aqueous cleavage of the B-O bond of [B(OH)3-OSiH3]⁻ (a cluster model of borosilicate glass) by F⁻, reactants plus 3 explicit H2O, etchant conc. 1 M, dissociative mechanism / r2SCAN-D4/SMD//B3LYP-D4 (remark: this method missed its lab check; continuum solvation is poor at so high a charge) / overall free-energy barrier ΔG‡ (25 °C, largest climb from the reactants or any earlier minimum): 47.3 kJ/mol / base-10 logarithm of the per-bond Eyring rate in s⁻¹ at 25 °C and an etchant concentration of 1 mol L⁻¹: 4.5
the aqueous cleavage of the Si-N bond of Si(NH2)2F-NHSiH3 (a cluster model of silicon nitride) by F⁻, no further explicit waters, etchant at 1 mol/L, associative path / r2SCAN-D4/SMD//B3LYP-D4 (remark: this method missed its lab check; with so few waters the separated reactants lie too high, so the etchant seems too reactive; ωB97M-V's Si-N barriers are far below those from measured etch rates) / overall free-energy barrier ΔG‡ (25 °C, largest climb from the reactants or any earlier minimum): 121.1 kJ/mol / base-10 logarithm of the per-bond Eyring rate in s⁻¹ at 25 °C and an etchant concentration of 1 mol L⁻¹: -8.4
Si-O bond scission in Si(OH)3-OHf(OH)3 (Hf silicate cluster model) by aqueous F⁻, extra explicit waters: 3, etchant: 1 M, mechanism: associative / ωB97M-V/SMD//B3LYP-D4 (remark: this method missed its lab check; the metal has fewer neighbors than in many solids, so may react far more easily than its film; the metal may hold too few waters; forms with a further bridge, which can be much lower, were left out) / overall free-energy barrier ΔG‡ (25 °C, largest climb from the reactants or any earlier minimum): 63.2 kJ/mol / base-10 logarithm of the per-bond Eyring rate in s⁻¹ at 25 °C and an etchant concentration of 1 mol L⁻¹: 1.7
cleavage of the Ge-H bond in Ge(OH)3-H by aqueous F⁻, 3 additional explicit H₂O, etchant at 1 mol L⁻¹, alternative pathway (associative) rather than the lowest found / LC-ωPBE-D3(BJ)/SMD//B3LYP-D4 (remark: this method missed its lab check; ωB97M-V's barriers for Ge and SiGe are far above those from measured etch rates) / overall free-energy barrier ΔG‡ (25 °C, largest climb from the reactants or any earlier minimum): 167.3 kJ/mol
the aqueous cleavage of the Si-O bond of Si(OH)2F-OSiH3 (a cluster model of SiO2) by NH3, 3 further explicit waters, etchant at 1 mol/L, an alternative to the lowest path found, associative path / ωB97M-V/C-PCM//B3LYP-D4 (remark: this method missed its lab check) / overall free-energy barrier ΔG‡ (25 °C, largest climb from the reactants or any earlier minimum): 110.5 kJ/mol
aqueous oxidation of the Si-H bond of Si(OSiH3)3-H (a cluster model of silicon's native oxide) by H2O2 with H3O⁺, 3 further explicit waters, etchant at 1 mol/L, its parts already together, an alternative to the lowest path found, one-step oxidation / ωB97M-V/C-PCM//B3LYP-D4 (remark: this method missed its lab check) / overall free-energy barrier ΔG‡ (25 °C, largest climb from the reactants or any earlier minimum): 138.3 kJ/mol
H2SO4-assisted Si(NH2)3-NHSiH3 + H2O reaction (aqueous Si–N cleavage, silicon nitride cluster model), 3 more waters included explicitly, 1 mol dm⁻³ etchant with its components already associated, proceeds associatively / PBE0-D3(BJ)/SMD//B3LYP-D4 (remark: this method missed its lab check; probably overstates the barrier, as another protonated group would leave first; another path, with a much lower barrier, may be taken instead; ωB97M-V's Si-N barriers are far below those from measured etch rates) / overall free-energy barrier ΔG‡ (25 °C, largest climb from the reactants or any earlier minimum): 42.5 kJ/mol / decadic logarithm of the Eyring–Polanyi rate per bond in s⁻¹ at 25 °C with the pre-formed etchant complex at 1 mol dm⁻³: 5.4
aqueous Ge-H bond breaking on germanium (GeH(GeH3)2-H cluster) with HCl as the etching species, direct mechanism with no adduct intermediate, 3 additional explicit waters, preformed etchant complex at 1 mol/L / r2SCAN-D4/SMD//B3LYP-D4 (remark: this method missed its lab check; ωB97M-V's barriers for Ge and SiGe are far above those from measured etch rates) / overall free-energy barrier ΔG‡ (25 °C, largest climb from the reactants or any earlier minimum): 108.2 kJ/mol / decadic logarithm of the Eyring–Polanyi rate per bond in s⁻¹ at 25 °C with the pre-formed etchant complex at 1 mol dm⁻³: -6.2
the aqueous cleavage of the Ti-O bond of Ti(OH)3-OTi(OH)3 (a cluster model of TiO2) by H2PO4⁻, 3 further explicit waters, etchant at 1 mol/L, a path on which the metal first binds the new group / PBE0-D3(BJ)/SMD//B3LYP-D4 (remark: this method missed its lab check; the metal has fewer neighbors than in many solids, so may react far more easily than its film; the metal may hold too few waters; ωB97M-V's barriers on metals are below measured ones; forms with a further bridge, which can be much lower, were left out) / overall free-energy barrier ΔG‡ (25 °C, largest climb from the reactants or any earlier minimum): 53.3 kJ/mol / base-10 logarithm of the per-bond Eyring rate in s⁻¹ at 25 °C and an etchant concentration of 1 mol L⁻¹: 3.5
wet-etch step in which aqueous F⁻ together with NH4⁺ breaks the Si-O bond of SiF3-OSiH3 (cluster model for SiO2), 3 more waters included explicitly, 1 mol dm⁻³ etchant with its components already associated, proceeds associatively / ωB97M-V/SMD//B3LYP-D4 (remark: this method missed its lab check) / overall free-energy barrier ΔG‡ (25 °C, largest climb from the reactants or any earlier minimum): 36.4 kJ/mol / decadic logarithm of the Eyring–Polanyi rate per bond in s⁻¹ at 25 °C with the pre-formed etchant complex at 1 mol dm⁻³: 6.4
water-induced Si–Si bond scission in the Si(SiH3)2(OH)-SiH3 cluster model of silicon in aqueous solution, associative mechanism, in pure water, 3 extra water molecules treated explicitly / r2SCAN-D4/SMD//B3LYP-D4 (remark: this method missed its lab check) / overall free-energy barrier ΔG‡ (25 °C, largest climb from the reactants or any earlier minimum): 101.2 kJ/mol / log10(k_Eyring/s⁻¹) per bond at 25 °C in pure water: -4.9
aqueous cleavage of the Ge-Si bond of Ge(OSiH3)(SiH3)2-SiH3 (a cluster model of SiGe under its native oxide) by HF, reactants plus 3 explicit H2O, etchant conc. 1 M, direct non-adduct route / r2SCAN-D4/SMD//B3LYP-D4 (remark: this method missed its lab check; ωB97M-V's barriers for Ge and SiGe are far above those from measured etch rates) / overall free-energy barrier ΔG‡ (25 °C, largest climb from the reactants or any earlier minimum): 150.5 kJ/mol / base-10 logarithm of the per-bond Eyring rate in s⁻¹ at 25 °C and an etchant concentration of 1 mol L⁻¹: -13.6
the aqueous cleavage of the Si-N bond of Si(OPO(OH)2)(OH)2-NHSiH3 (a cluster model of nitride in phosphoric acid) by H3PO4, 3 further explicit waters, etchant at 1 mol/L, associative path / ωB97M-V/SMD//B3LYP-D4 (remark: this method missed its lab check; ωB97M-V's Si-N barriers are far below those from measured etch rates) / overall free-energy barrier ΔG‡ (25 °C, largest climb from the reactants or any earlier minimum): 33.0 kJ/mol / base-10 logarithm of the per-bond Eyring rate in s⁻¹ at 25 °C and an etchant concentration of 1 mol L⁻¹: 7.0
the aqueous cleavage of the Ge-O bond of GeF3-OSiH3 (a cluster model of SiGe's oxide) by HCl, 3 further explicit waters, etchant at 1 mol/L, its parts already together, an alternative to the lowest path found, associative path / ωB97M-V/SMD//B3LYP-D4 (remark: this method missed its lab check; rough, as a constrained structure stands in for a saddle) / overall free-energy barrier ΔG‡ (25 °C, largest climb from the reactants or any earlier minimum): 38.5 kJ/mol
the aqueous cleavage of the Si-O bond of Si(OH)-O at a corner of the cage Si4O6, whose other corners bear H (a cluster model of SiO2) by HF with H3O⁺, 3 further explicit waters, etchant at 1 mol/L, its parts already together, associative path / r2SCAN-D4/SMD//B3LYP-D4 (remark: this method missed its lab check) / overall free-energy barrier ΔG‡ (25 °C, largest climb from the reactants or any earlier minimum): 44.4 kJ/mol / decadic logarithm of the Eyring–Polanyi rate per bond in s⁻¹ at 25 °C with the pre-formed etchant complex at 1 mol dm⁻³: 5.0
breaking of the Si-O bond in a cluster model of SiO2, Si(OSiH3)2(OH)-OH, on reaction with HF in the aqueous phase, 3 additional explicit H₂O, etchant at 1 mol L⁻¹, alternative pathway (associative) rather than the lowest found / ωB97M-V/C-PCM//B3LYP-D4 (remark: this method missed its lab check) / overall free-energy barrier ΔG‡ (25 °C, largest climb from the reactants or any earlier minimum): 71.4 kJ/mol
neutral hydrolysis of the B–O bond of the borosilicate glass model cluster B(OH)2–OSi(OH)3 in water, associative mechanism, in pure water, 3 extra water molecules treated explicitly / PBE0-D3(BJ)/SMD//B3LYP-D4 (remark: this method missed its lab check) / overall free-energy barrier ΔG‡ (25 °C, largest climb from the reactants or any earlier minimum): 47.1 kJ/mol / log10(k_Eyring/s⁻¹) per bond at 25 °C in pure water: 4.5
reaction of HF(aq) with the low-k SiOCH model cluster Si(OH)F2-CH3 that cleaves the Si–C bond, 3 additional explicit H₂O, etchant at 1 mol L⁻¹, alternative pathway (associative) rather than the lowest found / PBE0-D3(BJ)/SMD//B3LYP-D4 (remark: this method missed its lab check) / overall free-energy barrier ΔG‡ (25 °C, largest climb from the reactants or any earlier minimum): 144.1 kJ/mol
B-O bond breaking by aqueous HF etchant in a B(OH)F-OSi(OH)3 cluster model of BSG (borosilicate glass), extra explicit waters: 3, etchant: 1 M, mechanism: associative / r2SCAN-D4/SMD//B3LYP-D4 (remark: this method missed its lab check) / maximum Gibbs energy rise from the reactants or any on- or off-path minimum to a later transition state at 25 °C: 46.7 kJ/mol / base-10 logarithm of the per-bond Eyring rate in s⁻¹ at 25 °C and an etchant concentration of 1 mol L⁻¹: 4.6
aqueous cleavage of the Hf-O bond of Hf(OH)3-OY(OH)2(H2O) (a cluster model of doped or mixed HfO2) by HF2⁻, 3 additional explicit H₂O, etchant at 1 mol L⁻¹, path starting with binding of the new group at the metal center / PBE0-D3(BJ)/SMD//B3LYP-D4 (remark: this method missed its lab check; rough, as its top isn't a saddle; the metal has fewer neighbors than in many solids, so may react far more easily than its film; the metal may hold too few waters; ωB97M-V's barriers on metals are below measured ones; forms with a further bridge, which can be much lower, were left out) / overall free-energy barrier ΔG‡ (25 °C, largest climb from the reactants or any earlier minimum): 41.9 kJ/mol / base-10 logarithm of the per-bond Eyring rate in s⁻¹ at 25 °C and an etchant concentration of 1 mol L⁻¹: 5.5
cleavage of the Ge–Ge bond in GeH2(OH)-GeH3 (Ge cluster model) by HF in aqueous solution, extra explicit waters: 3, etchant: 1 M, mechanism: associative / LC-ωPBE-D3(BJ)/SMD//B3LYP-D4 (remark: this method missed its lab check; ωB97M-V's barriers for Ge and SiGe are far above those from measured etch rates) / overall free-energy barrier ΔG‡ (25 °C, largest climb from the reactants or any earlier minimum): 158.6 kJ/mol / base-10 logarithm of the per-bond Eyring rate in s⁻¹ at 25 °C and an etchant concentration of 1 mol L⁻¹: -15.0
aqueous cleavage of the Si-Si bond of Si(SiH3)(PH2)(OH)-SiH3 (a cluster model of silicon with phosphorus) by HF, extra explicit waters: 3, etchant: 1 M, mechanism: associative / ωB97M-V/C-PCM//B3LYP-D4 (remark: this method missed its lab check) / overall free-energy barrier ΔG‡ (25 °C, largest climb from the reactants or any earlier minimum): 102.9 kJ/mol / base-10 logarithm of the per-bond Eyring rate in s⁻¹ at 25 °C and an etchant concentration of 1 mol L⁻¹: -5.2
oxidative attack of H2O2 together with HF on the Si–Si bond of the silicon model cluster Si(SiH3)F2-SiH3 in water, 1 mol dm⁻³ preassociated etchant, 3 further water molecules treated explicitly, oxidation in more than one elementary step / LC-ωPBE-D3(BJ)/SMD//B3LYP-D4 (remark: this method missed its lab check) / overall free-energy barrier ΔG‡ (25 °C, largest climb from the reactants or any earlier minimum): 83.8 kJ/mol / decadic logarithm of the Eyring–Polanyi rate per bond in s⁻¹ at 25 °C with the pre-formed etchant complex at 1 mol dm⁻³: -1.9
oxidation of the Si–Si bond in the silicon cluster model Si(OH)3-SiH2OH by HO2⁻ in aqueous solution, alternative path (not the lowest found) via multi-step oxidation, 3 extra explicit waters, 1 M etchant / r2SCAN-D4/SMD//B3LYP-D4 (remark: this method missed its lab check) / overall free-energy barrier ΔG‡ (25 °C, largest climb from the reactants or any earlier minimum): 30.9 kJ/mol
aqueous cleavage of the Ge-S bond of Ge(OH)3-SGeH3 (a cluster model of sulfur-passivated germanium) by H3PO4, 3 additional explicit H₂O, etchant at 1 mol L⁻¹, alternative pathway (associative) rather than the lowest found / ωB97M-V/C-PCM//B3LYP-D4 (remark: this method missed its lab check) / overall free-energy barrier ΔG‡ (25 °C, largest climb from the reactants or any earlier minimum): 77.5 kJ/mol
neutral hydrolysis of the P–O bond in PO(OH)2-OPO(OH)2 (a cluster model of phosphosilicate glass) in aqueous solution, 3 further explicit waters, in pure water, an alternative to the lowest path found, dissociative path / ωB97M-V/C-PCM//B3LYP-D4 (remark: this method missed its lab check; rough, as a constrained structure stands in for a saddle) / overall free-energy barrier ΔG‡ (25 °C, largest climb from the reactants or any earlier minimum): 131.7 kJ/mol
the aqueous cleavage of the Si-H bond of SiF3-H by HF, 3 further explicit waters, etchant at 1 mol/L, associative path / ωB97M-V/SMD//B3LYP-D4 (remark: this method missed its lab check) / overall free-energy barrier ΔG‡ (25 °C, largest climb from the reactants or any earlier minimum): 48.3 kJ/mol / base-10 logarithm of the per-bond Eyring rate in s⁻¹ at 25 °C and an etchant concentration of 1 mol L⁻¹: 4.3 / log k2 (Eyring, per bond, k2 in M⁻¹ s⁻¹, 25 °C, infinite dilution): 4.5
HF pathway for Si–N cleavage of the SiO_xN_y model cluster Si(NHSiH3)(OSiH3)(OH)-NHSiH3 in water, 3 additional explicit H₂O, etchant at 1 mol L⁻¹, alternative pathway (associative) rather than the lowest found / ωB97M-V/C-PCM//B3LYP-D4 (remark: this method missed its lab check; ωB97M-V's Si-N barriers are far below those from measured etch rates) / overall free-energy barrier ΔG‡ (25 °C, largest climb from the reactants or any earlier minimum): 57.5 kJ/mol
Si–N scission of a water-solvated silicon nitride cluster (Si(NH2)2F-NHSiH3) by H3PO4 in combination with the H3O⁺ cation, with 3 extra waters treated explicitly, 1 mol L⁻¹ preassembled etchant, via an associative path other than the lowest path identified / ωB97M-V/C-PCM//B3LYP-D4 (remark: this method missed its lab check; ωB97M-V's Si-N barriers are far below those from measured etch rates) / overall free-energy barrier ΔG‡ (25 °C, largest climb from the reactants or any earlier minimum): 65.2 kJ/mol
the aqueous cleavage of the Si-O bond of Si(CH=CH2)(OH)2-OSiH3 (a cluster model of a low-k film or a silane's monolayer) by HF with H3O⁺, 3 further explicit waters, etchant at 1 mol/L, its parts already together, associative path / ωB97M-V/C-PCM//B3LYP-D4 (remark: this method missed its lab check) / overall free-energy barrier ΔG‡ (25 °C, largest climb from the reactants or any earlier minimum): 78.3 kJ/mol / decadic logarithm of the Eyring–Polanyi rate per bond in s⁻¹ at 25 °C with the pre-formed etchant complex at 1 mol dm⁻³: -0.9
aqueous cleavage of the Si-O bond of Si(OH)F2-OSiH3 (a cluster model of SiO2) by water (helped by NH4⁺), extra explicit waters: 3, etchant: 1 M, mechanism: associative / PBE0-D3(BJ)/SMD//B3LYP-D4 (remark: this method missed its lab check) / overall free-energy barrier ΔG‡ (25 °C, largest climb from the reactants or any earlier minimum): 50.7 kJ/mol / base-10 logarithm of the per-bond Eyring rate in s⁻¹ at 25 °C and an etchant concentration of 1 mol L⁻¹: 3.9
aqueous-phase reaction of OH⁻ with Si(SiH3)2F-SiH3 (Si cluster model) that breaks the Si-Si bond, 3 additional explicit H₂O, etchant at 1 mol L⁻¹, alternative pathway (associative) rather than the lowest found / LC-ωPBE-D3(BJ)/SMD//B3LYP-D4 (remark: this method missed its lab check) / overall free-energy barrier ΔG‡ (25 °C, largest climb from the reactants or any earlier minimum): 43.7 kJ/mol